Task: estimate the DFT-r2SCAN result for the (100) surface of NbGe [P213].
Answer: surface energy 1.78 J/m2

Q: What does DFT-r2SCAN give for Mn6SbO12 [R-3, no. 148]?
A: The net moment is 0.00 μB/atom.

Q: What does DFT-r2SCAN give for La11V4O26 [P-1, no. 2]?
A: The density is 5.43 g/cm³, the energy above competing phases is -6 meV/atom, the cohesive energy is 6.77 eV/atom and the states at Fermi level is 0.22 per eV per atom.

Q: What does DFT-HSE06 give for RbLuZnSe3 [Cmcm, no. 63]?
A: The calculated band gap is 3.13 eV.